Relaxed structures from a DFT study of the reaction N2H4 → NHNH2* + H* (dissociative adsorption) on bare TiN(100)

They can include metastable forms and reference structures, such as a clean host or a free molecule. Learned potentials proposed many of the starting structures, and made any amorphous part.

A slab (H4N54Ti52), relaxed in r2SCAN+rVV10 with the first 52 atoms held:
110
Lattice="10.77 0 0 0 10.77 0 0 0 22.5" pbc="T T F"
N 0 0 6
Ti 2.071 0.414 6
N 4.142 0.828 6
Ti 6.213 1.243 6
N 8.285 1.657 6
Ti 10.356 2.071 6
N 1.657 2.485 6
Ti 3.728 2.9 6
N 5.799 3.314 6
Ti 7.87 3.728 6
N 9.941 4.142 6
Ti 1.243 4.557 6
N 3.314 4.971 6
Ti 5.385 5.385 6
N 7.456 5.799 6
Ti 9.527 6.213 6
N 0.828 6.628 6
Ti 2.9 7.042 6
N 4.971 7.456 6
Ti 7.042 7.87 6
N 9.113 8.285 6
Ti 0.414 8.699 6
N 2.485 9.113 6
Ti 4.557 9.527 6
N 6.628 9.941 6
Ti 8.699 10.356 6
Ti 0 0 8.112
N 2.071 0.414 8.112
Ti 4.142 0.828 8.112
N 6.213 1.243 8.112
Ti 8.285 1.657 8.112
N 10.356 2.071 8.112
Ti 1.657 2.485 8.112
N 3.728 2.9 8.112
Ti 5.799 3.314 8.112
N 7.87 3.728 8.112
Ti 9.941 4.142 8.112
N 1.243 4.557 8.112
Ti 3.314 4.971 8.112
N 5.385 5.385 8.112
Ti 7.456 5.799 8.112
N 9.527 6.213 8.112
Ti 0.828 6.628 8.112
N 2.9 7.042 8.112
Ti 4.971 7.456 8.112
N 7.042 7.87 8.112
Ti 9.113 8.285 8.112
N 0.414 8.699 8.112
Ti 2.485 9.113 8.112
N 4.557 9.527 8.112
Ti 6.628 9.941 8.112
N 8.699 10.356 8.112
N 0 -0.001 10.243
Ti 2.08 0.426 10.23
N 4.14 0.831 10.247
Ti 6.197 1.241 10.238
N 8.284 1.658 10.243
Ti 10.372 2.072 10.238
N 1.658 2.484 10.247
Ti 3.719 2.889 10.23
N 5.8 3.315 10.243
Ti 7.879 3.727 10.222
N 9.946 4.139 10.244
Ti 1.246 4.54 10.239
N 3.316 4.969 10.237
Ti 5.39 5.385 10.223
N 7.459 5.799 10.24
Ti 9.529 6.21 10.226
N 0.83 6.622 10.241
Ti 2.899 7.042 10.216
N 4.97 7.461 10.241
Ti 7.04 7.873 10.226
N 9.111 8.285 10.24
Ti 0.41 8.697 10.222
N 2.484 9.115 10.237
Ti 4.555 9.544 10.239
N 6.624 9.944 10.244
Ti 8.69 10.358 10.222
Ti 8.284 1.658 12.237
Ti 5.814 3.322 12.232
Ti 9.944 4.14 12.242
Ti 3.32 4.99 12.221
Ti 7.457 5.802 12.235
Ti 0.826 6.623 12.236
Ti 4.973 7.462 12.236
Ti 9.112 8.281 12.235
Ti 2.48 9.094 12.221
Ti 6.626 9.945 12.241
Ti 10.755 10.761 12.231
N 2.051 0.389 12.336
Ti 4.144 0.843 12.307
Ti 1.655 2.469 12.306
N 3.748 2.926 12.337
N 6.219 1.251 12.409
N 10.35 2.063 12.409
N 7.875 3.732 12.394
N 1.251 4.558 12.414
N 5.389 5.392 12.393
N 9.528 6.213 12.395
N 2.9 7.042 12.388
N 7.041 7.872 12.394
N 0.41 8.692 12.393
N 4.549 9.526 12.414
N 8.695 10.352 12.393
H 2.815 0.259 14.56
N 3.372 1.109 14.589
N 2.427 2.204 14.589
H 2.983 3.054 14.561
H 3.931 1.111 15.439
H 1.865 2.201 15.437

A slab (H4N54Ti52), relaxed in r2SCAN+rVV10 with the first 52 atoms held:
110
Lattice="10.77 0 0 0 10.77 0 0 0 22.5" pbc="T T F"
N 0 0 6
Ti 2.071 0.414 6
N 4.142 0.828 6
Ti 6.213 1.243 6
N 8.285 1.657 6
Ti 10.356 2.071 6
N 1.657 2.485 6
Ti 3.728 2.9 6
N 5.799 3.314 6
Ti 7.87 3.728 6
N 9.941 4.142 6
Ti 1.243 4.557 6
N 3.314 4.971 6
Ti 5.385 5.385 6
N 7.456 5.799 6
Ti 9.527 6.213 6
N 0.828 6.628 6
Ti 2.9 7.042 6
N 4.971 7.456 6
Ti 7.042 7.87 6
N 9.113 8.285 6
Ti 0.414 8.699 6
N 2.485 9.113 6
Ti 4.557 9.527 6
N 6.628 9.941 6
Ti 8.699 10.356 6
Ti 0 0 8.112
N 2.071 0.414 8.112
Ti 4.142 0.828 8.112
N 6.213 1.243 8.112
Ti 8.285 1.657 8.112
N 10.356 2.071 8.112
Ti 1.657 2.485 8.112
N 3.728 2.9 8.112
Ti 5.799 3.314 8.112
N 7.87 3.728 8.112
Ti 9.941 4.142 8.112
N 1.243 4.557 8.112
Ti 3.314 4.971 8.112
N 5.385 5.385 8.112
Ti 7.456 5.799 8.112
N 9.527 6.213 8.112
Ti 0.828 6.628 8.112
N 2.9 7.042 8.112
Ti 4.971 7.456 8.112
N 7.042 7.87 8.112
Ti 9.113 8.285 8.112
N 0.414 8.699 8.112
Ti 2.485 9.113 8.112
N 4.557 9.527 8.112
Ti 6.628 9.941 8.112
N 8.699 10.356 8.112
N 0.001 0.001 10.246
Ti 2.066 0.432 10.232
N 4.141 0.828 10.239
Ti 6.211 1.242 10.22
N 8.287 1.659 10.241
Ti 10.372 2.071 10.24
N 1.656 2.485 10.235
Ti 3.709 2.897 10.24
N 5.795 3.313 10.243
Ti 7.872 3.73 10.223
N 9.943 4.143 10.242
Ti 1.247 4.539 10.237
N 3.314 4.969 10.243
Ti 5.385 5.384 10.226
N 7.457 5.8 10.24
Ti 9.529 6.217 10.225
N 0.829 6.625 10.244
Ti 2.898 7.038 10.224
N 4.97 7.455 10.24
Ti 7.043 7.871 10.226
N 9.115 8.287 10.241
Ti 0.415 8.704 10.227
N 2.485 9.116 10.243
Ti 4.556 9.525 10.224
N 6.629 9.942 10.24
Ti 8.703 10.357 10.229
Ti 4.153 0.821 12.228
Ti 8.271 1.657 12.229
Ti 5.799 3.315 12.237
Ti 9.935 4.155 12.232
Ti 3.317 4.975 12.237
Ti 7.453 5.8 12.235
Ti 0.829 6.633 12.237
Ti 4.972 7.459 12.235
Ti 9.113 8.283 12.237
Ti 2.488 9.11 12.235
Ti 6.631 9.94 12.235
Ti 1.659 2.482 12.314
Ti 0.005 10.761 12.252
N 2.081 0.402 12.371
N 6.215 1.241 12.393
N 10.339 2.074 12.382
N 3.738 2.899 12.405
N 7.867 3.73 12.394
N 1.239 4.567 12.399
N 5.385 5.386 12.393
N 9.525 6.216 12.394
N 2.902 7.042 12.393
N 7.042 7.871 12.393
N 0.416 8.697 12.395
N 4.56 9.526 12.393
N 8.698 10.357 12.397
H 10.473 1.824 14.544
N 1.606 2.323 14.597
H 2.469 1.85 14.843
H 1.625 3.256 15.005
N 0.513 1.529 15.085
H 0.348 1.714 16.07

A slab (H4N54Ti52), relaxed in r2SCAN+rVV10 with the first 52 atoms held:
110
Lattice="10.77 0 0 0 10.77 0 0 0 22.5" pbc="T T F"
N 0 0 6
Ti 2.071 0.414 6
N 4.142 0.828 6
Ti 6.213 1.243 6
N 8.285 1.657 6
Ti 10.356 2.071 6
N 1.657 2.485 6
Ti 3.728 2.9 6
N 5.799 3.314 6
Ti 7.87 3.728 6
N 9.941 4.142 6
Ti 1.243 4.557 6
N 3.314 4.971 6
Ti 5.385 5.385 6
N 7.456 5.799 6
Ti 9.527 6.213 6
N 0.828 6.628 6
Ti 2.9 7.042 6
N 4.971 7.456 6
Ti 7.042 7.87 6
N 9.113 8.285 6
Ti 0.414 8.699 6
N 2.485 9.113 6
Ti 4.557 9.527 6
N 6.628 9.941 6
Ti 8.699 10.356 6
Ti 0 0 8.112
N 2.071 0.414 8.112
Ti 4.142 0.828 8.112
N 6.213 1.243 8.112
Ti 8.285 1.657 8.112
N 10.356 2.071 8.112
Ti 1.657 2.485 8.112
N 3.728 2.9 8.112
Ti 5.799 3.314 8.112
N 7.87 3.728 8.112
Ti 9.941 4.142 8.112
N 1.243 4.557 8.112
Ti 3.314 4.971 8.112
N 5.385 5.385 8.112
Ti 7.456 5.799 8.112
N 9.527 6.213 8.112
Ti 0.828 6.628 8.112
N 2.9 7.042 8.112
Ti 4.971 7.456 8.112
N 7.042 7.87 8.112
Ti 9.113 8.285 8.112
N 0.414 8.699 8.112
Ti 2.485 9.113 8.112
N 4.557 9.527 8.112
Ti 6.628 9.941 8.112
N 8.699 10.356 8.112
N 0 0.001 10.239
Ti 2.068 0.434 10.238
N 4.141 0.829 10.242
Ti 6.21 1.243 10.223
N 8.288 1.659 10.243
Ti 10.374 2.074 10.24
N 1.657 2.486 10.236
Ti 3.709 2.897 10.238
N 5.796 3.313 10.244
Ti 7.873 3.729 10.222
N 9.943 4.142 10.242
Ti 1.247 4.538 10.238
N 3.314 4.97 10.242
Ti 5.387 5.384 10.226
N 7.457 5.799 10.24
Ti 9.528 6.215 10.225
N 0.83 6.624 10.244
Ti 2.899 7.039 10.223
N 4.97 7.456 10.24
Ti 7.042 7.871 10.225
N 9.114 8.286 10.24
Ti 0.415 8.701 10.224
N 2.485 9.117 10.243
Ti 4.556 9.526 10.225
N 6.628 9.942 10.24
Ti 8.699 10.357 10.226
Ti 4.152 0.823 12.233
Ti 8.278 1.659 12.234
Ti 5.802 3.315 12.236
Ti 9.933 4.15 12.233
Ti 3.319 4.978 12.234
Ti 7.454 5.8 12.236
Ti 0.827 6.633 12.236
Ti 4.972 7.459 12.235
Ti 9.112 8.281 12.236
Ti 2.488 9.108 12.234
Ti 6.631 9.941 12.235
Ti 10.765 10.761 12.231
Ti 1.658 2.485 12.325
N 2.076 0.402 12.398
N 6.215 1.241 12.393
N 10.342 2.07 12.398
N 3.741 2.902 12.396
N 7.869 3.73 12.393
N 1.239 4.57 12.394
N 5.386 5.387 12.392
N 9.525 6.215 12.393
N 2.902 7.043 12.392
N 7.042 7.871 12.392
N 0.414 8.698 12.395
N 4.559 9.526 12.392
N 8.698 10.355 12.394
N 1.653 2.483 14.581
H 10.759 1.477 14.893
H 2.61 2.444 14.925
H 1.292 3.371 14.921
H 1.314 0.576 14.953
N 0.92 1.446 15.313

A slab (H4N54Ti52), relaxed in r2SCAN+rVV10 with the first 52 atoms held:
110
Lattice="10.77 0 0 0 10.77 0 0 0 22.5" pbc="T T F"
N 0 0 6
Ti 2.071 0.414 6
N 4.142 0.828 6
Ti 6.214 1.243 6
N 8.285 1.657 6
Ti 10.356 2.071 6
N 1.657 2.485 6
Ti 3.728 2.9 6
N 5.799 3.314 6
Ti 7.87 3.728 6
N 9.942 4.142 6
Ti 1.243 4.557 6
N 3.314 4.971 6
Ti 5.385 5.385 6
N 7.456 5.799 6
Ti 9.527 6.214 6
N 0.828 6.628 6
Ti 2.9 7.042 6
N 4.971 7.456 6
Ti 7.042 7.87 6
N 9.113 8.285 6
Ti 0.414 8.699 6
N 2.485 9.113 6
Ti 4.557 9.527 6
N 6.628 9.942 6
Ti 8.699 10.356 6
Ti 0 0 8.112
N 2.071 0.414 8.112
Ti 4.142 0.828 8.112
N 6.214 1.243 8.112
Ti 8.285 1.657 8.112
N 10.356 2.071 8.112
Ti 1.657 2.485 8.112
N 3.728 2.9 8.112
Ti 5.799 3.314 8.112
N 7.87 3.728 8.112
Ti 9.942 4.142 8.112
N 1.243 4.557 8.112
Ti 3.314 4.971 8.112
N 5.385 5.385 8.112
Ti 7.456 5.799 8.112
N 9.527 6.214 8.112
Ti 0.828 6.628 8.112
N 2.9 7.042 8.112
Ti 4.971 7.456 8.112
N 7.042 7.87 8.112
Ti 9.113 8.285 8.112
N 0.414 8.699 8.112
Ti 2.485 9.113 8.112
N 4.557 9.527 8.112
Ti 6.628 9.942 8.112
N 8.699 10.356 8.112
N 10.769 -0.001 10.239
Ti 2.069 0.414 10.222
N 4.14 0.83 10.242
Ti 6.21 1.257 10.239
N 8.28 1.66 10.244
Ti 10.347 2.073 10.222
N 1.656 2.486 10.238
Ti 3.736 2.91 10.231
N 5.797 3.315 10.247
Ti 7.853 3.726 10.238
N 9.942 4.142 10.245
Ti 1.261 4.559 10.238
N 3.317 4.97 10.247
Ti 5.377 5.373 10.231
N 7.457 5.799 10.238
Ti 9.536 6.211 10.221
N 0.833 6.625 10.244
Ti 2.902 7.027 10.239
N 4.973 7.454 10.241
Ti 7.045 7.872 10.222
N 9.115 8.285 10.239
Ti 0.416 8.695 10.226
N 2.487 9.11 10.24
Ti 4.557 9.528 10.215
N 6.627 9.945 10.24
Ti 8.698 10.359 10.226
Ti 4.139 0.811 12.23
Ti 8.283 1.661 12.241
Ti 1.64 2.474 12.222
Ti 9.941 4.144 12.239
Ti 7.473 5.81 12.222
Ti 0.83 6.625 12.241
Ti 4.975 7.474 12.23
Ti 9.114 8.287 12.234
Ti 2.484 9.108 12.235
Ti 6.63 9.946 12.235
Ti 10.769 10.765 12.234
N 3.711 2.872 12.336
Ti 5.785 3.306 12.306
Ti 3.327 4.979 12.307
N 5.402 5.413 12.336
N 2.065 0.409 12.393
N 6.209 1.236 12.408
N 10.351 2.068 12.392
N 7.872 3.737 12.415
N 1.242 4.547 12.415
N 9.532 6.217 12.392
N 2.905 7.048 12.408
N 7.048 7.876 12.393
N 0.414 8.698 12.394
N 4.557 9.527 12.392
N 8.699 10.356 12.393
H 3.299 3.528 14.56
N 5.245 3.916 14.588
N 3.87 4.368 14.588
H 5.816 4.756 14.562
H 5.457 3.396 15.437
H 3.657 4.886 15.438

A slab (H4N54Ti52), relaxed in r2SCAN+rVV10 with the first 52 atoms held:
110
Lattice="10.77 0 0 0 10.77 0 0 0 22.5" pbc="T T F"
N 0 0 6
Ti 2.071 0.414 6
N 4.142 0.828 6
Ti 6.213 1.243 6
N 8.285 1.657 6
Ti 10.356 2.071 6
N 1.657 2.485 6
Ti 3.728 2.9 6
N 5.799 3.314 6
Ti 7.87 3.728 6
N 9.941 4.142 6
Ti 1.243 4.557 6
N 3.314 4.971 6
Ti 5.385 5.385 6
N 7.456 5.799 6
Ti 9.527 6.213 6
N 0.828 6.628 6
Ti 2.9 7.042 6
N 4.971 7.456 6
Ti 7.042 7.87 6
N 9.113 8.285 6
Ti 0.414 8.699 6
N 2.485 9.113 6
Ti 4.557 9.527 6
N 6.628 9.941 6
Ti 8.699 10.356 6
Ti 0 0 8.112
N 2.071 0.414 8.112
Ti 4.142 0.828 8.112
N 6.213 1.243 8.112
Ti 8.285 1.657 8.112
N 10.356 2.071 8.112
Ti 1.657 2.485 8.112
N 3.728 2.9 8.112
Ti 5.799 3.314 8.112
N 7.87 3.728 8.112
Ti 9.941 4.142 8.112
N 1.243 4.557 8.112
Ti 3.314 4.971 8.112
N 5.385 5.385 8.112
Ti 7.456 5.799 8.112
N 9.527 6.213 8.112
Ti 0.828 6.628 8.112
N 2.9 7.042 8.112
Ti 4.971 7.456 8.112
N 7.042 7.87 8.112
Ti 9.113 8.285 8.112
N 0.414 8.699 8.112
Ti 2.485 9.113 8.112
N 4.557 9.527 8.112
Ti 6.628 9.941 8.112
N 8.699 10.356 8.112
N 10.768 0.005 10.24
Ti 2.078 0.438 10.217
Ti 6.195 1.242 10.242
N 8.287 1.661 10.248
Ti 10.373 2.104 10.231
Ti 3.703 2.884 10.215
N 5.804 3.315 10.241
Ti 7.911 3.733 10.225
N 9.945 4.141 10.242
Ti 1.218 4.527 10.234
N 3.311 4.966 10.239
Ti 5.396 5.384 10.227
N 7.462 5.799 10.243
Ti 9.535 6.183 10.231
N 0.83 6.619 10.246
Ti 2.898 7.034 10.222
N 4.971 7.458 10.24
Ti 7.043 7.875 10.232
N 9.113 8.282 10.242
Ti 0.412 8.693 10.227
N 2.483 9.114 10.239
Ti 4.554 9.544 10.24
N 6.624 9.946 10.246
Ti 8.692 10.366 10.226
N 4.139 0.831 10.255
N 1.655 2.486 10.279
Ti 8.285 1.659 12.243
Ti 5.812 3.321 12.22
Ti 3.322 4.972 12.224
Ti 7.461 5.799 12.241
Ti 0.827 6.627 12.242
Ti 4.971 7.454 12.235
Ti 9.113 8.291 12.233
Ti 2.483 9.096 12.224
Ti 6.621 9.95 12.245
Ti -0.001 10.762 12.226
N 2.056 0.374 12.283
Ti 4.109 0.85 12.341
N 3.761 2.93 12.282
N 6.211 1.255 12.408
N 10.358 2.056 12.369
N 7.864 3.727 12.362
N 1.259 4.557 12.372
N 5.39 5.387 12.393
N 9.527 6.226 12.365
N 2.9 7.039 12.388
N 7.041 7.874 12.392
N 0.411 8.695 12.393
N 4.546 9.525 12.407
N 8.693 10.357 12.391
Ti 1.652 2.484 12.504
Ti 9.948 4.14 12.467
H 9.936 4.146 14.233
N 2.187 2.116 14.389
N 3.399 1.352 14.521
H 4.113 1.903 14.998
H 3.231 0.524 15.093
H 1.869 2.469 15.286

A slab (H4N54Ti52), relaxed in r2SCAN+rVV10 with the first 52 atoms held:
110
Lattice="10.77 0 0 0 10.77 0 0 0 22.5" pbc="T T F"
N 0 0 6
Ti 2.071 0.414 6
N 4.142 0.828 6
Ti 6.213 1.243 6
N 8.285 1.657 6
Ti 10.356 2.071 6
N 1.657 2.485 6
Ti 3.728 2.9 6
N 5.799 3.314 6
Ti 7.87 3.728 6
N 9.941 4.142 6
Ti 1.243 4.557 6
N 3.314 4.971 6
Ti 5.385 5.385 6
N 7.456 5.799 6
Ti 9.527 6.213 6
N 0.828 6.628 6
Ti 2.9 7.042 6
N 4.971 7.456 6
Ti 7.042 7.87 6
N 9.113 8.285 6
Ti 0.414 8.699 6
N 2.485 9.113 6
Ti 4.557 9.527 6
N 6.628 9.941 6
Ti 8.699 10.356 6
Ti 0 0 8.112
N 2.071 0.414 8.112
Ti 4.142 0.828 8.112
N 6.213 1.243 8.112
Ti 8.285 1.657 8.112
N 10.356 2.071 8.112
Ti 1.657 2.485 8.112
N 3.728 2.9 8.112
Ti 5.799 3.314 8.112
N 7.87 3.728 8.112
Ti 9.941 4.142 8.112
N 1.243 4.557 8.112
Ti 3.314 4.971 8.112
N 5.385 5.385 8.112
Ti 7.456 5.799 8.112
N 9.527 6.213 8.112
Ti 0.828 6.628 8.112
N 2.9 7.042 8.112
Ti 4.971 7.456 8.112
N 7.042 7.87 8.112
Ti 9.113 8.285 8.112
N 0.414 8.699 8.112
Ti 2.485 9.113 8.112
N 4.557 9.527 8.112
Ti 6.628 9.941 8.112
N 8.699 10.356 8.112
N 10.768 0 10.234
Ti 2.064 0.414 10.214
N 4.138 0.828 10.235
Ti 6.21 1.256 10.226
N 8.28 1.661 10.242
Ti 10.346 2.071 10.215
N 1.657 2.487 10.232
Ti 3.745 2.917 10.221
Ti 7.841 3.728 10.238
N 9.941 4.142 10.239
Ti 1.263 4.561 10.239
Ti 5.385 5.376 10.222
N 7.461 5.802 10.233
Ti 9.534 6.212 10.225
N 0.833 6.627 10.242
Ti 2.909 7.023 10.24
N 4.974 7.455 10.237
Ti 7.043 7.87 10.229
N 9.116 8.287 10.236
Ti 0.417 8.699 10.219
N 2.486 9.11 10.236
Ti 4.557 9.524 10.222
N 6.628 9.947 10.235
Ti 8.7 10.361 10.219
N 5.797 3.314 10.285
N 3.32 4.971 10.261
Ti 4.12 0.796 12.224
Ti 8.303 1.665 12.239
Ti 1.638 2.46 12.215
Ti 9.966 4.136 12.233
Ti 7.562 5.826 12.216
Ti 0.817 6.635 12.24
Ti 4.959 7.56 12.222
Ti 9.119 8.306 12.23
Ti 2.468 9.116 12.231
Ti 6.638 9.965 12.23
Ti 10.767 10.768 12.23
N 3.698 2.859 12.291
Ti 3.244 4.951 12.33
N 2.06 0.409 12.39
N 6.209 1.237 12.42
N 10.349 2.065 12.389
Ti 5.786 3.19 12.411
N 7.87 3.738 12.391
N 1.242 4.543 12.427
N 5.399 5.47 12.373
N 9.542 6.222 12.403
N 2.904 7.051 12.403
N 7.05 7.881 12.389
N 0.415 8.704 12.391
N 4.551 9.538 12.405
N 8.703 10.359 12.39
H 5.562 5.185 13.373
N 5.281 3.839 14.394
N 3.92 4.335 14.504
H 3.276 3.571 14.709
H 5.54 3.377 15.261
H 3.853 5.005 15.268

A slab (H4N54Ti52), relaxed in r2SCAN+rVV10 with the first 52 atoms held:
110
Lattice="10.77 0 0 0 10.77 0 0 0 22.5" pbc="T T F"
N 0 0 6
Ti 2.071 0.414 6
N 4.142 0.828 6
Ti 6.214 1.243 6
N 8.285 1.657 6
Ti 10.356 2.071 6
N 1.657 2.485 6
Ti 3.728 2.9 6
N 5.799 3.314 6
Ti 7.87 3.728 6
N 9.942 4.142 6
Ti 1.243 4.557 6
N 3.314 4.971 6
Ti 5.385 5.385 6
N 7.456 5.799 6
Ti 9.527 6.214 6
N 0.828 6.628 6
Ti 2.9 7.042 6
N 4.971 7.456 6
Ti 7.042 7.87 6
N 9.113 8.285 6
Ti 0.414 8.699 6
N 2.485 9.113 6
Ti 4.557 9.527 6
N 6.628 9.942 6
Ti 8.699 10.356 6
Ti 0 0 8.112
N 2.071 0.414 8.112
Ti 4.142 0.828 8.112
N 6.214 1.243 8.112
Ti 8.285 1.657 8.112
N 10.356 2.071 8.112
Ti 1.657 2.485 8.112
N 3.728 2.9 8.112
Ti 5.799 3.314 8.112
N 7.87 3.728 8.112
Ti 9.942 4.142 8.112
N 1.243 4.557 8.112
Ti 3.314 4.971 8.112
N 5.385 5.385 8.112
Ti 7.456 5.799 8.112
N 9.527 6.214 8.112
Ti 0.828 6.628 8.112
N 2.9 7.042 8.112
Ti 4.971 7.456 8.112
N 7.042 7.87 8.112
Ti 9.113 8.285 8.112
N 0.414 8.699 8.112
Ti 2.485 9.113 8.112
N 4.557 9.527 8.112
Ti 6.628 9.942 8.112
N 8.699 10.356 8.112
Ti 2.05 0.433 10.219
N 4.138 0.827 10.236
Ti 6.21 1.244 10.221
N 8.288 1.661 10.241
Ti 10.372 2.093 10.227
Ti 3.702 2.896 10.216
N 5.799 3.314 10.241
Ti 7.901 3.738 10.226
N 9.942 4.145 10.239
Ti 1.22 4.527 10.239
N 3.308 4.965 10.246
Ti 5.389 5.383 10.228
N 7.46 5.801 10.243
Ti 9.536 6.194 10.23
N 0.829 6.622 10.248
Ti 2.896 7.03 10.225
N 4.972 7.453 10.239
Ti 7.049 7.873 10.231
N 9.118 8.285 10.247
Ti 0.412 8.709 10.241
N 2.483 9.113 10.24
Ti 4.557 9.523 10.226
N 6.634 9.944 10.24
Ti 8.72 10.366 10.239
N 0.001 0.006 10.259
N 1.654 2.485 10.273
Ti 4.147 0.825 12.227
Ti 8.269 1.662 12.227
Ti 5.798 3.314 12.226
Ti 3.315 4.965 12.238
Ti 7.458 5.8 12.241
Ti 0.827 6.628 12.244
Ti 4.973 7.453 12.235
Ti 9.118 8.298 12.242
Ti 2.492 9.099 12.227
Ti 6.629 9.944 12.234
Ti 0.022 0.012 12.348
N 2.101 0.386 12.292
N 10.315 2.083 12.267
N 6.211 1.245 12.387
N 3.733 2.897 12.373
N 7.85 3.729 12.356
Ti 9.928 4.146 12.45
N 1.251 4.553 12.39
N 5.386 5.384 12.39
N 9.525 6.224 12.369
N 2.905 7.035 12.388
N 7.045 7.874 12.391
N 0.425 8.7 12.411
N 4.561 9.524 12.389
N 8.698 10.366 12.406
Ti 1.667 2.475 12.481
H 9.879 4.048 14.227
N 1.324 1.936 14.391
N 0.389 0.829 14.487
H 10.253 1.196 14.779
H 0.975 2.679 14.995
H 0.702 0.196 15.221
